DFT results

When layered hexagonal (held flat) GaN with Y on 16.7% of the cation sites (clamped to the wurtzite phase's (0001) plane at -3% biaxial strain, one quasi-random Ga40Y8N48 cell) is calculated with DFT-PBEsol (remark: not checked against measurements), the unit-cell dimension a is 3.189 Å and the c is 5.777 Å.
When (cyclopentadienyl)tris(dimethylamido)hafnium adsorbed on a full inhibitor layer of trichloro(propyl)silane (bound by Si(nPr)Cl3 + H* → SiC3H7Cl2* + HCl; 2.5 per nm²) on amorphous HfO2 with 6.7 OH per nm² (1.19 nm² cell, gas at 10 Pa) is calculated with transition-state theory on r2SCAN+rVV10 (remark: not checked against measurements; one patch of a glass that a learned potential made; with estimated vibrations), the base-10 logarithm of the equilibrium fractional coverage of the intact adsorbate at 250 °C, without reactions is -8.6.
When the first transition state in the aqueous cleavage of the Si-O bond of Si(CH3)(OH)2-OSiH3 (a cluster model of a low-k organosilicate) by OH⁻ with N(CH3)4⁺ (3 further explicit waters, etchant at 1 mol/L, its parts already together, associative path; at this point: Si-O forms) is calculated with B3LYP-D4/C-PCM, the Si–O distance to the leaving group is 1.699 Å, the magnitude of the unstable-mode frequency is 168 cm⁻¹, the length of the forming Si–O bond is 2.329 Å and the entering group–reaction centre–leaving group angle is 174 deg.
We ran B2GP-PLYP-D3(BJ)//ωB97X-D3(BJ) on the gas-phase ion-pair formation e⁻ + nPrSH → nPr⁺ (rearranged) + SH⁻ + e⁻ (parent molecule: 1-propanethiol) (remark: not checked against measurements) and found that its thermodynamic energy threshold E_thr at 0 K is 8.05 eV.
We ran LC-ωPBE-D3(BJ)/SMD//B3LYP-D4 with no outer waters and a literature proton hydration energy on the aqueous equilibrium [Cr(NH3)3(H2O)3]³⁺ ⇌ [Cr(NH3)3(OH)(H2O)2]²⁺ + H⁺ (remark: the same calculation in ωB97M-V/SMD missed its lab check; the method's mean absolute error on like measurements is 4.1 log units) and found that its pK_a at 25 °C is 0.6.
We ran HSE06 on r2SCAN geometries on an O atom (neighbours Ga at 1.80 Å (which has 3 O), Ga at 1.89 Å (4 O), Zn at 2.13 Å (4 O); 2.6 Å from the defect) at an O vacancy (charge +1; the missing O was bonded to 1 Ga and 3 Zn; nearest metals Ga at 1.8 Å, Zn at 1.9 Å, Zn at 2.1 Å, Zn at 2.6 Å and Ga at 3.1 Å) in amorphous oxide with a metal composition of In:Ga:Zn = 1:3:6 (remark: a learned potential made the glass; this form is never the stable one in HSE06) and found that its s contribution to the local spin moment in the PAW sphere is 0.012 electrons and its atomic p spin population (PAW sphere) is 0.074 electrons.
When the gas-phase dissociative electron attachment e⁻ + AlMe2(dmae) → AlMe(dmae) + CH3⁻ (dmae: 2-dimethylaminoethoxo) is calculated with ωB97M-V//ωB97X-D3(BJ) (remark: not checked against measurements), the thermodynamic energy threshold E_thr at 0 K is 3.79 eV.
We ran ωB97X-D3(BJ) on gaseous WHF (name: fluorohydridotungsten) and found that its r(W-H) is 1.727 Å, its r(W-F) is 1.881 Å and its F–W–H angle is 123 deg.